Calculated properties

Calculations on the vacancy–silicon complex (V_Ga–Si_Ga) in gallium(III) arsenide (GaAs) (charge 0, spin 1, about C1 symmetry, nucleus: As with 4 Ga at 2.45 to 2.48 Å, 4.02 Å from the atom with the most spin) with PBEsol on HSE06 geometries (remark: the ground state is unsure) yield a quadrupole coupling eQVzz/h of ⁷⁵As of 9.44 MHz and a net spin on the atom (in its Voronoi cell) of 0.040 electrons.
With DD-PBE0 on HSE06 geometries, we obtain for Ge on Al's site next to Zr on Al's site in wurtzite AlN in P63mc (charge -1, spin 1/2, about Cs symmetry, nucleus: Zr with 4 N at 2.01 to 2.28 Å and 1 Ge at 2.60 Å, part of the defect and with the most spin) (remark: hardly checked against measurements for such a metal; the orbital term is left out, and may be large; the isotropic part lacks core polarization) an axial ⁹¹Zr hyperfine coupling b (A∥ = a + 2b) of 13.6 MHz.
With a mean-field microkinetic model on RPBE//rev-vdW-DF2 (worse than guessing on published processes), we obtain for Rh growth on Rh(100) by thermal ALD with alternating Rh(cod)(acac) and NH₃ exposures (doses: 10 Pa for 2 s then 100 Pa for 10 s, with 5 s purges, acac: acetylacetonate, cod: 1,5-cyclooctadiene) (remark: this model missed its lab check; the model has no sink for the precursor's carbon, so any that stays limits growth; saturation is unsure, as dense layers rebuild the surface; no growth of Rh; that may be false, as this functional puts deposition too far uphill) a net Rh growth per cycle (100 °C) of 0.00 atoms/nm², a net Rh growth per cycle (200 °C) of 0.00 atoms/nm², a net Rh growth per cycle (300 °C) of 0.00 atoms/nm² and a net Rh growth per cycle (400 °C) of 0.00 atoms/nm².
With rev-vdW-DF2, we obtain for adsorbed CH₃CH(CH₃)O on Si/Ti-terminated Ti₅Si₃(0001) (remark: the program warned about an electronic state) a net Bader charge on the adsorbate of -0.71 e, a work function change on adsorption (one adsorbate per 1.44 nm²) of -0.67 eV and a highest harmonic wavenumber of the adsorbate of 3012 cm-1.
Calculations on the band of the Al-O stretch of O bonded to Al, C and Ga (mixed with the skeletal bend at O bonded to Al, C and Ga; one mode per cell) at the reacting site after the step O-AlMe(OiPr)* + H2O → O-Al(OH)(OiPr)* + CH4 (earlier: AlMe2(OiPr) monomer binds at O-H and loses Me as CH4) on a-InGaZnO₄ terminated by OH at an areal density of 6.9 nm⁻² (1.2 nm² cell) with GGA-PBEsol (remark: one small patch, and a learned potential made the glass; the product may have lower forms) yield a mean length of the stretching bonds of 1.840 Å.
With HSE, we obtain for the hydrogen–titanium complex (Hᵢ–Ti_Si) in 4H-carborundum in P6₃mc (4H polytype, charge 0, spin 1/2, on the quasi-cubic site of Si, about Cs symmetry, nucleus: Si with 4 C at 1.84 to 1.93 Å, 2.83 Å from the atom with the most spin) (remark: this charge is never the stable one; the isotropic part lacks core polarization) a principal ²⁹Si hyperfine value (smallest in size) of -43.1 MHz, a principal ²⁹Si hyperfine value (middle in size) of -43.5 MHz and a principal ²⁹Si hyperfine value (largest in size) of -46.9 MHz.
With transition-state theory with Eckart tunneling on CCSD(T)//ωB97X-D3(BJ), we obtain for the gas-phase reaction BBr₃ + CH₃CH₂OH → BBr₂OCH₂CH₃ + HBr (remark: the same calculation in ωB97M-V missed its lab check on rates; its basis overbinds saddles with such heavy atoms, so the barrier is probably too low) a log10 of the rate constant in cm³ molecule⁻¹ s⁻¹ (100 °C, high-pressure limit) of -15.7, a log10 of the rate constant in cm³ molecule⁻¹ s⁻¹ (200 °C, high-pressure limit) of -15.5, a log10 of the rate constant in cm³ molecule⁻¹ s⁻¹ (300 °C, high-pressure limit) of -15.3 and a log10 of the rate constant in cm³ molecule⁻¹ s⁻¹ (400 °C, high-pressure limit) of -15.2.
Calculations on the gas-phase dissociative ionization e⁻ + SnH3(SMe) → SnH3 + SMe⁺ (rearranged) + 2 e⁻ with ωB97M-V//ωB97X-D3(BJ) (remark: not checked against measurements) yield a thermochemical threshold energy at 0 K of 10.74 eV.
With HSE06 at r2SCAN's lattice, we obtain for Be on In's site next to O on P's site in zinc-blende InP in F-43m (charge +2, Cs symmetry) a bond length Be-O (at the defect, 64-site cell, one k-point) of 1.483 Å.
With r2SCAN+rVV10, we obtain for the band of the antisymmetric Hf-O stretch of O bonded to two Al and Hf (mixed with the Al-O stretch of O bonded to two Al and Hf; one mode per cell) at the reacting site after the step O-H* + O-Hf(OH)3* → (O)2Hf(OH)2* + H2O (earlier: HfCl4 binds at O-H and loses Cl as HCl, then H2O replaces the grafted group's Cl with OH, releasing HCl (three times)) on hydroxyl-covered (0001) face of alpha-Al₂O₃ with 15.3 bridged OH groups/nm² (1.4 nm² cell) (remark: such values missed their lab check in r2SCAN+rVV10; the product may have lower forms; less sure, as it couples to atoms that were held) a harmonic wavenumber of 750 cm-1 and a harmonic wavenumber with D in place of H of 749 cm-1.
With HSE06 ΔSCF on r2SCAN geometries, we obtain for the silicon–lanthanum complex (Si_Hf–La_Zr) in hafnium zirconate (HfZrO₄) in Pc (polar orthorhombic phase, Hf and Zr in alternate (001) planes, charge -1, atom: Si with 4 O at 1.65 to 1.70 Å, part of the defect) (remark: such values missed their lab check; the frozen core may make Si's shifts 10 to 20% too large) a core-level Si 2p binding-energy shift (relative to Si on Hf's site at charge 0) of -0.47 eV.
Calculations on aqueous HF/H₃O⁺ cleavage of the Si-H bond in SiH₃-H (3 further explicit waters, etchant at 1 mol/L, its parts already together, direct path with no adduct) with ωB97M-V/SMD//B3LYP-D4 (remark: this method missed its lab check) yield a Gibbs energy of the reactant complex relative to the separated reactants (25 °C) of 29.2 kJ/mol, a Gibbs energy of the transition state relative to the separated reactants (Si-F forms, Si-H breaks and 3 H transfers, 25 °C) of 96.2 kJ/mol and a Gibbs energy of the product complex relative to the separated reactants (25 °C) of -51.9 kJ/mol.
Calculations on a Zn atom (bonded to 5 O; to 4 O without the defect; 3.02 Å from the defect) at interstitial H (charge +1; as a hydroxyl; nearest metals Zn at 2.4 Å, In at 2.6 Å, In at 2.7 Å, In at 2.7 Å and Zn at 3.0 Å) in amorphous In-Zn oxide (In:Zn = 2:1) with HSE06 on r2SCAN geometries (remark: such values missed their lab check; a learned potential made the glass; includes a lasting rearrangement of the glass) yield a quadrupole coupling C_Q of ⁶⁷Zn of -31.5 MHz.
Calculations on a Ga atom (neighbours O at 1.83, 1.83, 1.86 and 1.95 Å; nearest metal Ga at 2.75 Å; 3.12 Å from the defect) at an O vacancy (charge +2; the missing O was bonded to 3 Ga; nearest metals Ga at 2.2 Å, Ga at 2.6 Å, Ga at 2.9 Å, Ga at 3.1 Å and Ga at 3.1 Å) in amorphous In-Ga oxide (In:Ga = 1:5) with r2SCAN ΔSCF (remark: not checked against measurements; a learned potential made the glass; without the cell's charged background, about 0.2 eV higher per unit of positive charge) yield a core-level Ga 2p binding-energy shift (relative to its element's mean in the defect-free film) of 1.09 eV.
With LAK on r2SCAN geometries, we obtain for a Ga atom (bonded to 4 O; 3.23 Å from the defect) at an O vacancy with one H 2.6 Å away (charge -1; as H on metal; the missing O was bonded to 2 In and 1 Ga; the metals nearest to the vacant site are In at 1.4 Å, In at 1.9 Å, Ga at 2.2 Å, In at 3.4 Å and In at 3.4 Å) in a-InGaO (In:Ga = 2:1) (remark: such values missed their lab check; a learned potential made the glass; metals trap two of the electrons, and in HSE06 such forms are almost never as stable as charge +1) a quadrupole coupling C_Q of ⁷¹Ga of 22.3 MHz.
With DD-PBE0 on HSE06 geometries, we obtain for the nitrogen–lithium complex (N_O–Li_Zn) in zinc(II) oxide (ZnO) (charge -1, spin 1/2, about C3v symmetry, nucleus: Zn with 1 N at 1.93 Å and 3 O at 1.98 to 2.02 Å, 1.93 Å from the atom with the most spin, mean of 3 alike) a quadrupole coupling eQVzz/h of ⁶⁷Zn of -18.8 MHz and a net spin on the atom (in its Voronoi cell) of 0.013 electrons.
Calculations on the fluorine–nitrogen complex (Fᵢ–N_O) in α-quartz silicon dioxide in P3₂21 (net spin 1 μB at charge +1 and 0 μB at charge 0) with r²SCAN (remark: from an extrapolated curve; such barriers missed their lab check, and real ones can be far lower) yield a classical capture barrier from the configuration-coordinate curves (hole capture at charge 0) of 0.02 eV and a Marcus capture barrier (hole capture at charge 0) of 0.03 eV.
With HSE06 ΔSCF on r2SCAN+rVV10 geometries, we obtain for an O atom (bonded to C; accepting an H bond from O) of intact adsorbed CO2 on hydroxylated m-HfO₂(001) slab with 7.6 bridge-bonded OH per nm² of surface (coverage 0.95 per nm²) (remark: not checked against measurements; a bond of the surface opens) a core-level O 1s binding-energy shift (relative to O bonded to C in gaseous CO2) of -5.14 eV.
Calculations on the reaction Hf(N(CH3)2)4(NH3)* → Hf(N(CH3)2)4(NH2)* + H* on Hf/N-terminated HfN(100) with optB88-vdW//rev-vdW-DF2 (remark: this method puts whole depositions too far uphill) yield a reaction energy (each species adsorbed separately) of -2.00 eV.
Calculations on a 4-layer stack of GaS in AbbA CaaC AccA CaaC stacking (sites lettered from the bottom, anions in capitals) with HSE06 on r2SCAN+rVV10 geometries (remark: not checked against measurements) yield a calculated band gap of 2.54 eV.
With r2SCAN-D4/SMD//B3LYP-D4, we obtain for Si–Ge bond cleavage in Si(OH)₂F-GeH₃ (a cluster model of SiGe) by HF in aqueous solution (3 further explicit waters, etchant at 1 mol/L, associative path) (remark: this method missed its lab check; in ωB97M-V/SMD it lies below a neighboring minimum, so is no barrier from that side) a Gibbs energy of the third transition state relative to the separated reactants (2 H transfers, 25 °C) of 25.4 kJ/mol.
Calculations on a single Pd adatom at a close-packed step on the Nb(110) surface with transition-state theory on PBEsol (remark: the same calculation in r2SCAN+rVV10 missed its lab check on barriers) yield a rate per path of descending the step by a hop (25 °C) of 5.6e-06 s⁻¹, a rate per path of descending the step by a hop (100 °C) of 0.018 s⁻¹, a rate per path of descending the step by a hop (250 °C) of 180 s⁻¹ and a rate per path of descending the step by a hop (400 °C) of 30000 s⁻¹.
With PBEsol on HSE06 geometries, we obtain for Sn on Si's site next to interstitial Ni in diamond cubic Si in Fd-3m (charge +1, spin 1/2, about Cs symmetry, nucleus: Ni with 5 Si at 2.26 to 2.38 Å and 1 Sn at 2.52 Å, part of the defect and with the most spin) (remark: transition-metal guests' couplings missed their lab check; sensitive to the k-mesh; the orbital term is left out, and may be large) an axial ⁶¹Ni hyperfine coupling b (A∥ = a + 2b) of 8.64 MHz.
With GGA-PBEsol, we obtain for the band of the C-H stretch of CH3 bonded to O (the 3rd highest in wavenumber of 3 such; one mode per cell) at the reacting site before the step OMe* + H* → MeOH (earlier: MeOH dissociates at a bond to H) on bare Ir(111) (1.0 nm² cell) (remark: such values missed their lab check in r2SCAN+rVV10) a harmonic wavenumber of 2432 cm-1.